First-principles data

With r2SCAN with semicore states, we obtain for the 18 Ga atoms in amorphous 1:1:2 indium-gallium-zinc oxide (defect-free, melt-quenched sample 3) (remark: such values missed their lab check; a learned potential made the glass) an average absolute nuclear quadrupole coupling constant C_Q of ⁷¹Ga across all sites of 18.5 MHz, a mean absolute ⁷¹Ga C_Q of the 13 GaO4 sites of 16.6 MHz and a mean absolute ⁷¹Ga C_Q of the 5 GaO5 sites of 23.2 MHz.